According to r2SCAN, a (100) surface slab of Ag2Sn intermetallic (about 7 Å thick, with Zr for the outermost Sn) has a calculated bandgap energy of 0.00 eV. When bulk LiCl (NaCl structure, Fm-3m) is measured, the band gap is 9.5 eV (approximate value). According to SCAN+rVV10, the (110) surface plane of lithium chloride (space group F-43m, cubic) (3.8 Å film) has a calculated bandgap energy of 6.75 eV. According to r2SCAN, the (11-20) surface plane of cobalt copper oxide CoCuO3 (space group R-3, rhombohedral) (9.7 Å film) has a calculated bandgap energy of 0.00 eV. According to HISS, the nickel zirconium germanide Ni2Zr2Ge3 (space group Cmcm, orthorhombic) has a calculated bandgap energy of 0.00 eV.